First-principles data

rev-vdW-DF2 run on CHCO* dissociation into CH* and CO* on Ru(0001) (remark: not checked against measurements) finished: reaction energy for separately adsorbed reactants and products = -0.89 eV
r2SCAN+rVV10 run on clean Mo(110) surface, reaction [C2H5S]* + MoO2Cl2 → Cl* + [C2H5S]MoO2Cl* at a full inhibitor layer of ethanethiol (bound by EtSH → C2H5S* + ½ H2; 5.9 per nm²), 1.54 nm² cell (remark: not checked against measurements) finished: reaction energy from the separated reactants to the adsorbed products = -1.30 eV, reaction energy from the separated reactants to the separated products = 1.34 eV